Compound, Symmetry, Theory, Volume [Å³/atom]
LaInI, "P3̄m1, trigonal", vdW-DF-cx, 36
CaAlGeH, "R3̄m, rhombohedral", r2SCAN+rVV10, 19